Computed values

We ran r2SCAN on monoclinic HgCu₂SiSTeSe₂ [No. 8] and found that its density ρ is 6.097 g/cm^3, its mean distance to the closest neighbouring atom is 2.333 angstrom, its a-axis length is 8.184 angstrom, its unit-cell parameter b is 8.171 angstrom, its unit-cell parameter c is 6.760 angstrom and its conventional unit cell angle β is 125.8 °. We ran HSE06 on rhombohedral SnGe₃SeTe₃ [No. 160] and found that its calculated band gap is 0.42 eV. We ran LDA on trigonal Se ((0001)-plane biaxial strain: -3%) (remark: doubtful: it relaxed to a cell whose proportions differ from the given one's by over 8%) and found that its energy difference ΔE with respect to the unstrained lattice is 7.713 meV per atom and its avg. in-plane stress (+ = tension) is -1.631 GPa. When orthorhombic AgLiY₂Sr₂Se₆ [No. 38] is calculated with MVS, the CBM effective mass is 0.59 m₀.